Calculated properties

Q: What does RPBE ΔSCF on r²SCAN+rVV10 geometries give for a surface Mo atom (bonded to 2 O and 10 Mo, and to Cl of the adsorbate; 1.1 Å below the adsorbate-free surface's top heavy atom) beside reacted BCl3 (split into BCl2 (on Mo and O) and Cl (on Mo)) on half-monolayer (2×1) phase of O in triply coordinated sites on Mo(110) (adsorption density 0.89 nm⁻²) (remark: its lab check passed, but had no case like this; other products may be lower)?
A: The core-level Mo 3d5/2 binding energy (from the Fermi level, calibrated to one measured line) is 228.29 eV and the core-level Mo 3d5/2 binding-energy shift (relative to the substrate's own line) is 0.40 eV.